{"compound": "BiSeO", "space_group": "I4/mmm", "system": "N substituting for O, 1 in 10", "method": "HLE16", "max. atomic spin moment m_s [Bohr magnetons]": 0.109}
{"compound": "tetragonal Al2AsBi(110) slab", "space_group": "I-42d, No. 122", "system": "8.5 Å thick film", "method": "r2SCAN meta-GGA", "electron affinity [eV]": 4.0}
{"compound": "tetragonal PdRh4Ta5(101) slab", "space_group": "P4/mmm, No. 123", "system": "11.2 Å thick film", "method": "r2SCAN+SOC", "electronic density of states near the Fermi level (within about 0.2 eV) [states/eV per atom]": 0.775}
{"compound": "orthorhombic Au3Ba4Zn", "space_group": "Pmm2, No. 25", "method": "TM", "electronic density of states near the Fermi level (within about 0.4 eV) [states/eV per atom]": 0.771}
{"compound": "RhNi3", "space_group": "Pm-3m", "system": "(111) surface, 6.2 Å film", "method": "HSE06 hybrid DFT", "electronic density of states near the Fermi level (within about 0.2 eV) [states/eV per atom]": 0.243, "spin polarization near E_F [%]": -14.83, "max. atomic spin moment m_s [Bohr magnetons]": 1.142}
{"compound": "tetragonal HfZn3Zr2", "space_group": "P4/mmm, No. 123", "method": "DFT (PBEsol)", "electronic density of states near the Fermi level (within about 0.2 eV) [states/eV per atom]": 0.243}
{"compound": "monoclinic As3Mo2", "space_group": "P21/m, No. 11", "method": "PET-MAD-S 1.6 (machine-learned potential)", "heat of formation [eV atom⁻¹]": -0.2}
{"compound": "orthorhombic Ge2IrPd", "space_group": "Pmn21, No. 31", "method": "LAK", "remark": "doubtful: it includes the strain energy of another functional's geometry", "heat of formation [eV atom⁻¹]": -0.3}
{"compound": "tetragonal Ag2LaPd5", "space_group": "I4/mmm, No. 139", "method": "r2SCAN meta-GGA", "heat of formation [eV atom⁻¹]": -0.4}
{"compound": "rhombohedral Al2CoNi2", "space_group": "R-3m, No. 166", "method": "HSE06 hybrid DFT", "electronic density of states near the Fermi level (within about 0.2 eV) [states/eV per atom]": 0.268, "spin polarization near E_F [%]": 20.07, "max. atomic spin moment m_s [Bohr magnetons]": 1.716}
{"compound": "tetragonal Ag2CuSe4Sn(100) slab", "space_group": "I-4, No. 82", "system": "8.8 Å thick film", "method": "HSE06 hybrid DFT", "calculated VBM–CBM gap [eV]": 0.0}
{"compound": "A15 AlMo3", "system": "Cr dopant on a Mo site (CrMo), 1/24 substitution", "method": "DFT (PBEsol)", "ΔE_sub [eV]": 0.5}
{"compound": "Al5N4As", "space_group": "Cm", "system": "Si substituting for Al (next to 4 N), 1 in 15", "method": "r2SCAN meta-GGA", "ΔE_sub [eV]": 1.8}
{"compound": "monoclinic AsGeSc4Te2", "space_group": "P2/m, No. 10", "system": "Sb dopant on an As site (SbAs), 1/4 substitution", "method": "BEEF-vdW", "electronic density of states near the Fermi level (within about 0.4 eV) [states/eV per atom]": 0.376}
{"compound": "ZrNbN", "space_group": "P4/nmm", "system": "(110) surface, 9.3 Å film", "method": "r2SCAN meta-GGA", "electronic density of states near the Fermi level (within about 0.2 eV) [states/eV per atom]": 0.558}
{"compound": "tetragonal AgSc4Zr", "space_group": "P4/mmm, No. 123", "method": "PET-OMat-S (machine-learned potential)", "bulk modulus B [GPa]": 63}
{"compound": "monoclinic Fe3Ni8", "space_group": "C2/m, No. 12", "method": "DFT (PBEsol)", "bulk modulus B [GPa]": 223}
{"compound": "orthorhombic CoNiSi(001) slab", "space_group": "Pnma, No. 62", "system": "10.5 Å thick film", "method": "HSE06 hybrid DFT", "remark": "doubtful: it includes the strain energy of another functional's geometry", "surface energy per unit area [J/m^2]": 2.3}
{"compound": "AgSn2Bi", "space_group": "P21/m", "method": "HSE06 hybrid DFT", "calculated VBM–CBM gap [eV]": 0.0}
{"compound": "tetragonal AgCuF6K2", "space_group": "I4/mmm, No. 139", "system": "neutral Cu self-interstitial (Cu_i), vs. pure elements, 30 atoms/cell", "method": "PET-OMat-S (machine-learned potential)", "defect formation enthalpy ΔH_f [eV]": 0.5}
{"compound": "HfZrN", "space_group": "P2/m", "method": "OFR2", "volume per atom [Å³ per atom]": 16}
{"compound": "GaAlP2", "space_group": "R-3m", "system": "(11-20) surface, 9.6 Å film", "method": "HSE06 hybrid DFT", "electron affinity [eV]": 4.1}
{"compound": "trigonal Mg3Se4Te2Zn3", "space_group": "P3m1, No. 156", "method": "r2SCAN meta-GGA", "calculated maximum bandgap in the neighbourhood of the Fermi energy [eV]": 1.496, "calculated occupied-unoccupied gap [eV]": 1.496}
{"compound": "orthorhombic CV3(010) slab", "space_group": "Pnma, No. 62", "system": "16.4 Å thick film", "method": "SevenNet-l3i5 (machine-learned potential)", "surface energy per unit area [J/m^2]": 3.1}